{"formula": "AlB2-type TaB2", "sg": "P6/mmm", "xc": "SCAN", "ΔE_f [eV per atom]": -0.60, "measured": "formation enthalpy -209.3 kJ/mol (298 K)"}